Calculated properties

## ordered In$_{0.5}$Ga$_{0.5}$S (P6$_3$mc), 2D form, 3 layers
HSE06@PBE results
remark: doubtful
electron affinity: 4.88 eV